First-principles data

[r²SCAN+rVV10] AgMg2InSe4 (Pmn21), temperature: 300: lattice thermal conductivity κ_L in the c direction at 300 K from the phonon BTE with the r2SCAN functional = 1.94 W m⁻¹ K⁻¹